{"formula": "Na5HoTe4", "sg": "I4_1/amd", "xc": "DFT-PBE", "density [g/cc]": 3.53}
{"formula": "NiFeO(AsO4)", "sg": "C2/c", "xc": "r2SCAN+U", "largest site-resolved magnetic moment [Bohr magnetons]": 3.98, "spontaneous magnetization [T]": 0.00, "FM stabilisation energy against the most favourable competing order [meV per magnetic atom]": -58}
{"formula": "BaSr2HfB2O8", "sg": "P-3m1", "xc": "hybrid DFT (HSE06)", "calculated direct band gap [eV]": 5.45, "density [g/cc]": 6.19, "E_hull (compound itself excluded from the hull) [meV/atom]": 115}
{"formula": "Cs2AgSr2I5", "sg": "P4/mmm", "xc": "rev-vdW-DF2", "atomic volume [Å³ per atom]": 46.2}
{"formula": "NiCrF5", "sg": "C2/c", "xc": "r2SCAN+U", "magnetic moment per atom [Bohr magnetons per atom]": 0.00}
{"formula": "YAgO2", "sg": "P63/mmc", "xc": "DFT (r2SCAN)", "heat of formation [eV per atom]": -2.49}
{"formula": "Na2RuTaO6", "sg": "R-3", "xc": "DFT (r2SCAN)", "heat of formation [eV per atom]": -2.14}
{"formula": "MnBO3", "sg": "P2_1/c", "xc": "r2SCAN+U", "heat of formation [eV per atom]": -2.34}
{"formula": "CoZrF6", "sg": "Amm2", "xc": "r2SCAN+U", "magnetic moment per atom [Bohr magnetons per atom]": 0.00}
{"formula": "Ba2Mg14Al3", "sg": "R-3m", "xc": "DFT (r2SCAN)", "density [g/cc]": 2.45, "E_hull (compound itself excluded from the hull) [meV/atom]": -2, "cohesive energy (E_coh) [eV per atom]": 2.14, "electronic DOS g(E_F) [per eV per atom]": 0.42}
{"formula": "sodium tetrahydroxyborate (NaH4BO4)", "sg": "I4_1/a", "xc": "hybrid DFT (HSE06)", "calculated direct band gap [eV]": 7.60}
{"formula": "AgSbKr2Cl6", "sg": "Fm-3m", "xc": "DFT (r2SCAN)", "heat of formation [eV per atom]": -0.57}